dielectric-dependent r2SCAN hybrid on r2SCAN geometries predicts that the Frank partial bounding an intrinsic stacking fault in cubic CdTe in F-43m (partial with b = 1/3⟨111⟩ bounding a (111) stacking fault, ξ ∥ ⟨110⟩, lowest-energy core of those found, dipole supercell with cores 22 Å apart) (remark: not checked against measurements; a split core, whose energy depends on the cell) has a line energy (core, elastic and stacking fault parts, mean of the Cd and Te cores) of 0.580 eV/Å. ωB97M-V//ωB97X-D3(BJ) predicts that gaseous (SiH3)2O (name: disiloxane) has a change in the cation's energy on relaxing from the neutral's geometry of -0.39 eV. r2SCAN+rVV10 predicts that Si(110), with one H on each top Si atom, after replacing 9.6 H per nm² by Br (1.25 nm² cell) (remark: a rebuilt layer, which a real surface needn't reach; from a provisional projection) has a mean ICOHP of the intact back bonds to Si before the modification (surface Si bonded to 1 Br of the added atoms) of -5.56 eV and a mean ICOHP of the intact back bonds to Si after the modification (surface Si bonded to 1 Br of the added atoms) of -5.48 eV. HSE06+rVV10 on r2SCAN+rVV10 geometries predicts that single Pb atom on free-standing monolayer 1H-WSe2 with a single W vacancy (remark: not checked against measurements; a trap on the path costs more to leave; from below, a trap on the path costs more to leave; assumes that the spin changes freely; leaving the opening costs more) has a barrier to pass through the sheet from where it lands (from above) of 1.09 eV and a barrier to pass through the sheet from where it lands (from below) of 1.09 eV. transition-state theory with Eckart tunneling on PW6B95-D3(BJ)//ωB97X-D3(BJ) gives the gas-phase reaction HfI4 + SiF(OH)(OSiH3)2 → Hf(OSiF(OSiH3)2)I3 + HI (second reactant: a molecular model of a silanol beside a fluoride; surface modeled: silica) (remark: not checked against measurements; another of the model's groups binds in the highest saddle, which may lie too low) a log10 of the rate constant in cm³ molecule⁻¹ s⁻¹ (100 °C, high-pressure limit) of -16.1, a log10 of the rate constant in cm³ molecule⁻¹ s⁻¹ (200 °C, high-pressure limit) of -16.3, a log10 of the rate constant in cm³ molecule⁻¹ s⁻¹ (300 °C, high-pressure limit) of -16.3 and a log10 of the rate constant in cm³ molecule⁻¹ s⁻¹ (400 °C, high-pressure limit) of -16.4. transition-state theory on rev-vdW-DF2//r2SCAN+rVV10 gives the reaction N-H* + HfCp2Me2 → N-Hf(C5H5)2Me* + CH4 (HfCp2Me2 = bis(cyclopentadienyl)dimethylhafnium) at a full inhibitor layer of acetylacetone (enol) (bound by Hacac + NH2* → C5H7O2* + NH3; 3.4 per nm²) on amorphous Si3N4 with 4.3 NH2 and 4.3 NH per nm² (1.16 nm² cell, gas at 10 Pa) (remark: not checked against measurements; from a constrained structure, not a true saddle; its edge-sharing tetrahedra may be unusually reactive; one patch of a glass that a learned potential made; the slab has a lower form; with estimated vibrations) a log10 of the rate constant of the reaction from the adsorbed state in s⁻¹ (250 °C) of -67.3. ωB97X-D3(BJ) predicts that the product complex of the gas-phase reaction Al(CH3CH(CH3)O)(CH3)2 + Si(OCH3)(OSiH3)3 → Al(CH3O)(CH3)2 + Si(OSiH3)3(OCH(CH3)2) (singlet; second reactant: a molecular model of a methoxy group; surface modeled: silica) has an entropy at 298 K and 1 bar relative to the separated reactants of -259.4 J/(mol K) and a total Hirshfeld charge on the first reactant's atoms of 0.10 e. RPBE ΔSCF on r2SCAN+rVV10 geometries gives a C atom (bonded to H, 2 C and Ru; one of 5 alike) of intact adsorbed (2,4-dimethylpentadienyl)(ethylcyclopentadienyl)ruthenium on Ru(0001), with a quarter layer of O in hcp hollows (2×2) (coverage 0.99 per nm²) (remark: not checked against measurements) a core-level C 1s binding-energy shift (relative to C bonded to H, 2 C and Ru in gaseous Ru(EtCp)(dmpd), 1.43, 1.43 and 2.18 Å from its heavy neighbours, after adding the adsorbate-free surface's work function) of 0.19 eV. harmonic transition-state theory on r2SCAN+rVV10//rev-vdW-DF2 predicts that the reaction SiI2CH2CHCH2* → CH2CHCH2* + SiI2* on Ni/Si-terminated NiSi(111) (remark: the same calculation in rev-vdW-DF2 missed its lab check on barriers; the surface itself rearranges; a bond is so stretched that an adsorbate may be little more than its pieces; no saddle was found on the path) has a log10 of the backward rate constant in s⁻¹ (300 °C, per site at unit coverages) of -5.0. rev-vdW-DF2//r2SCAN+rVV10 gives GaMe3 adsorbed on dried amorphous SiO2, with strained, exposed Si and 1.4 free OH per nm² (non-dissociative adsorption, θ = 0.69 nm⁻²) (remark: the same calculation in r2SCAN+rVV10 missed its lab check; one small patch, and a learned potential made the glass; the surface is metastable, as it has a lower form; at best metastable, as a reacted form is lower in r2SCAN+rVV10) an adsorption energy (negative if bound) of -0.59 eV. r2SCAN on r2SCAN+rVV10 geometries predicts that a free-standing (100) film of 5 cation layers cut from θ (C2/m) Al2O3 (indexed on a 11.8 × 2.9 × 5.6 Å cell, bare) (remark: not checked against measurements) has a surface energy (mean of both faces) of 1.12 J/m2, an energy relative to the bulk α (corundum, R-3c) phase of 283.3 meV per cation, an energy of the crystal that it was cut from relative to the bulk α (corundum, R-3c) phase of 54.6 meV per cation and a magnitude of the difference between its faces' vacuum levels of 2.64 eV. B2GP-PLYP-D3(BJ)//ωB97X-D3(BJ) gives the gas-phase dissociative electron attachment e⁻ + InMe2(NEtMe) → InMe(NEtMe)⁻ + CH3 (remark: not checked against measurements) a thermochemical threshold energy at 0 K of 1.06 eV.